DFT results

Q: What does DFT-r2SCAN give for an extra Pd atom in amorphous Ni50Ta50 (relaxed from the largest voids, mean over sites) (remark: not checked against measurements; a learned potential made the glass)?
A: The solution energy referenced to bulk Pd is 0.28 eV and the insertion energy at the transition state of the easiest hop, with respect to bulk Pd is 2.07 eV.